Simulation summary

HISS run on Zr3Ta2C5, (100) film, film thickness ~14 Å, {211}-oriented with respect to the parent cubic axes, Al in place of the outermost Ta finished: theoretical VBM–CBM gap = 0.00 eV
HSE run on (11-20) Ti2VMoC4 surface in R3m, 7.5 Å thick layer finished: theoretical VBM–CBM gap = 0.00 eV
vdW-DF3-opt2 run on V3Se2 in I4/mmm finished: theoretical VBM–CBM gap = 0.00 eV
r²SCAN+rVV10 run on ZnVO3 in P-1 finished: theoretical VBM–CBM gap = 0.90 eV